alpha-BeO, F substituting for O (FO), net charge +1 e / HSE06 / shortest F–Be distance around F (×3): 1.79 Å / F–Be bond-stretching stiffness for each of the 3 Be atoms closest to F: -1.0 eV/Å² / F–Be distance (4th nearest Be atom): 1.88 Å / spring constant along the line from fluorine to the 4th closest beryllium atom: -2.2 eV/Å²